Calculated properties

Q: What does r²SCAN give for LiTi₆C₅O₂ (space group R-3m, #166)?
A: The density is 4.64 g/cm³, the energy above competing phases is 1 meV/atom, the cohesive energy is 6.79 eV/atom and the states at Fermi level is 0.17 per eV per atom.

Q: What does r²SCAN give for iron germanium sulfide (space group P-42m, #111)?
A: The density is 3.62 g/cm³, the energy above competing phases is -7 meV/atom and the cohesive energy is 4.07 eV/atom.

Q: What does r²SCAN give for NaCl-type chromium monotelluride?
A: The density is 6.32 g/cm³, the energy above competing phases is 44 meV/atom, the cohesive energy is 3.23 eV/atom and the states at Fermi level is 0.37 per eV per atom.

Task: estimate the GGA-PBEsol result for Sc₆Zr₂HC₆O (space group Fm-3m, #225).
Answer: density 4.61 g/cm³, energy above competing phases 2 meV/atom and states at Fermi level 0.13 per eV per atom

Q: What does r2SCAN+rVV10 give for SrBr₂·6H₂O (space group P321, #150)?
A: The density is 2.52 g/cm³ and the cohesive energy is 3.67 eV/atom.
In experiments on it, the density is 2.36 g/cm³ (288 to 298 K).

Task: estimate the r²SCAN result for Ti₃GaC₂ (space group P6₃/mmc, #194).
Answer: density 5.26 g/cm³, energy above competing phases -9 meV/atom, cohesive energy 6.28 eV/atom and states at Fermi level 0.28 per eV per atom

Q: What does r²SCAN give for La₂Lu(BO₃)₃ (space group P2₁/c, #14)?
A: The density is 5.87 g/cm³, the energy above competing phases is 28 meV/atom and the cohesive energy is 7.07 eV/atom.

Q: What does r²SCAN give for Mg3BeS4 (space group Pmn21)?
A: The density is 2.14 g/cm³, the energy above competing phases is 51 meV/atom and the cohesive energy is 4.11 eV/atom.

Task: estimate the r²SCAN result for Bi₃S₄Br (space group C2/m, #12).
Answer: density 5.00 g/cm³, energy above competing phases 51 meV/atom and cohesive energy 2.94 eV/atom

Task: estimate the GGA-PBEsol result for Sc₂PbN (space group P6₃/mmc, #194).
Answer: density 7.57 g/cm³, energy above competing phases -7 meV/atom and states at Fermi level 0.31 per eV per atom

Q: What does r²SCAN give for SrLu₂NiO₅ (space group Pnma, #62)?
A: The density is 8.44 g/cm³ and the cohesive energy is 6.30 eV/atom.

Task: estimate the r²SCAN result for Na2MgSc4Si8O24 (space group C2/m).
Answer: density 3.03 g/cm³, energy above competing phases 33 meV/atom and cohesive energy 6.40 eV/atom

Q: What does r²SCAN give for CaY2Bi2HfO4 (space group Amm2)?
A: The density is 7.47 g/cm³, the cohesive energy is 6.01 eV/atom and the states at Fermi level is 0.115 per eV per atom.

Task: estimate the r2SCAN+rVV10 result for CoSiSe (space group P21/c).
Answer: density 6.27 g/cm³ and cohesive energy 4.44 eV/atom

Task: estimate the r²SCAN result for FeNi₂Pt (space group Cmcm, #63).
Answer: density 12.53 g/cm³, energy above competing phases 19 meV/atom, cohesive energy 5.14 eV/atom and states at Fermi level 0.63 per eV per atom

Q: What does r²SCAN give for CaZn₂OS₂ (space group P3m1, #156)?
A: The density is 3.83 g/cm³, the energy above competing phases is 24 meV/atom and the cohesive energy is 4.00 eV/atom.